## NdGeBi (space group Cmcm)
hybrid DFT (HSE06) results
density of states within about 0.2 eV of the Fermi level: 0.314 states/eV per atom
spin polarisation near the Fermi level: 8.36 %
largest spin moment on one atom: 3.054 μB